V2RhPd2 (110) [I4/mmm, #139] (7.6 Å thick) was studied in HSE06 (remark: doubtful: it includes the strain energy of another functional's geometry), where its surface formation energy equals 2.20 J/m2.

In substituting for Nb (site 2 of 2) in NbSe2 [P63/mmc] (1 in 12) was studied in GFN1-xTB (tight binding) (remark: doubtful: it relaxed to a cell whose proportions differ from the given one's by over 8%), where its density of states N(E) averaged over approximately EF ± 0.4 eV equals 1.022 states/eV per atom.